Computed values

1. O_i in a melt-quenched a-InGaZnO₄ model, dT/dt = -270 K/ps during the quench, at a site where it rests at charge 0 as a peroxide ion, with O bonded to Ga at 2.05 Å, and O bonded to Zn at 1.98 Å, In at 2.28 Å, In at 2.29 Å: HSE06 (relaxed in HSE06) (remark: a learned potential made the glass; not checked against measurements, and a related check on crystals missed; the RPA puts such levels lower in energy; one site in one model; includes a lasting rearrangement of the glass) transition level ε(0/-2) measured down from the CBM 1.23 eV